DFT results

Crystal  Symmetry  System  Theory  Result
intermetallic InCu5Sn2  Amm2, orthorhombic  -  MACE-MPA-0 (machine-learned potential)  lowest optical phonon frequency at Γ (imaginary shown as negative) 45.78 cm⁻¹
yttrium niobium germanide (YNbGe)  P4/nmm, tetragonal  -  PET-OMat-S (machine-learned potential)  lowest optical phonon frequency at Γ (imaginary shown as negative) 102.8 cm⁻¹
ordered LaGa0.5Al0.5  R3m, rhombohedral  -  r2SCAN+D3(BJ)  lowest optical phonon frequency at Γ (imaginary shown as negative) 96.36 cm⁻¹
MgAg2Al2  C2/m  +2.4% biaxial strain in the (001) plane  HSE  lowest optical phonon frequency at Γ (imaginary shown as negative) 66.10 cm⁻¹
cerium cobalt germanide (CeCoGe3)  I4mm, tetragonal  +0.5% uniaxial strain along [100]  r²SCAN  lowest optical phonon frequency at Γ (imaginary shown as negative) 102.8 cm⁻¹
Mg3Zn2Se2Te3  Imm2  on the lattice of Cd3Zn2Se2Te3  SevenNet-0 (machine-learned potential)  lowest optical phonon frequency at Γ (imaginary shown as negative) 38.42 cm⁻¹
ditantalum silicide  I4/mcm, tetragonal  -3% biaxial strain in the (001) plane  HSE  lowest optical phonon frequency at Γ (imaginary shown as negative) 65.25 cm⁻¹
NaNCO  R-3, rhombohedral  -  r²SCAN  lowest optical phonon frequency at Γ (imaginary shown as negative) 57.72 cm⁻¹; orientationally averaged electronic relative permittivity εr,∞ 2.027; isotropically averaged refractive index n(λ → ∞) 1.424; Δn (ne − no) 0.268
BeHgS2  I-42d  -  r²SCAN  lowest optical phonon frequency at Γ (imaginary shown as negative) 45.75 cm⁻¹; orientationally averaged electronic relative permittivity εr,∞ 6.678; isotropically averaged refractive index n(λ → ∞) 2.584
calcium silver magnesium silicide (CaAgMgSi2)  I-4m2, tetragonal  -  HSE  lowest optical phonon frequency at Γ (imaginary shown as negative) 114.8 cm⁻¹
Mg4Zn2S4TeSe  Cm, monoclinic  +3% shear strain between [001] and [010]  PET-OMat-S (machine-learned potential)  lowest optical phonon frequency at Γ (imaginary shown as negative) 59.97 cm⁻¹
intermetallic NbMnRuIr  F-43m, cubic  +1% biaxial strain in the (111) plane, other dimensions held  GGA-PBEsol  lowest optical phonon frequency at Γ (imaginary shown as negative) 167.9 cm⁻¹
beta-zirconium molybdate  -  +2% uniaxial strain along [100]  GGA-PBEsol  lowest optical phonon frequency at Γ (imaginary shown as negative) 60.62 cm⁻¹; orientationally averaged electronic relative permittivity εr,∞ 5.026; isotropically averaged refractive index n(λ → ∞) 2.242
SrSn2Bi  P4/mmm  -  vdW-DF3-opt1  lowest optical phonon frequency at Γ (imaginary shown as negative) 17.79 cm⁻¹
nickel trialuminide  Pmmm, orthorhombic  -  DFT-LDA  lowest optical phonon frequency at Γ (imaginary shown as negative) 133.3 cm⁻¹
Ga2TeS  P63mc  at 1 GPa  r2SCAN+D3(BJ)  lowest optical phonon frequency at Γ (imaginary shown as negative) 21.57 cm⁻¹
NbZnI4  C2/m  -  HSE06+D3(BJ)  lowest optical phonon frequency at Γ (imaginary shown as negative) 60.27 cm⁻¹
Mg2Zn2SSe3  P3m1  -  GGA-PBEsol  lowest optical phonon frequency at Γ (imaginary shown as negative) 38.54 cm⁻¹
intermetallic ZrRuRhGa  F-43m, cubic  -  HSE  lowest optical phonon frequency at Γ (imaginary shown as negative) 183.7 cm⁻¹
nickel zinc germanide (Ni3Zn3Ge)  R-3m, rhombohedral  -  HSE  lowest optical phonon frequency at Γ (imaginary shown as negative) 76.60 cm⁻¹
Ga2B4As3Sb3  P3m1, trigonal  -  MACE-MPA-0 (machine-learned potential)  lowest optical phonon frequency at Γ (imaginary shown as negative) 41.10 cm⁻¹
intermetallic TiRu2RhAl2  Cmmm, orthorhombic  -  r²SCAN  lowest optical phonon frequency at Γ (imaginary shown as negative) 136.1 cm⁻¹
ordered Hg0.25Zn0.75S0.5Se0.5  Pm, monoclinic  -  MACE-MPA-0 (machine-learned potential)  lowest optical phonon frequency at Γ (imaginary shown as negative) 31.16 cm⁻¹
Li2MgTiSe4  P2/m  -  GGA-PBEsol  lowest optical phonon frequency at Γ (imaginary shown as negative) -118.0 cm⁻¹